| Compound | Space group | Theory | Remark | Result |
|---|---|---|---|---|
| TiCr2SiC4 | P3m1 | vdW-DF-C09 | doubtful: it includes the strain energy of another functional's geometry | formation enthalpy 0.14 eV per atom |
| VAu4 | I4/mmm | GGA-PBEsol | without LO-TO splitting | highest phonon wavenumber at q = 0 (without LO–TO splitting) 251 cm-1 |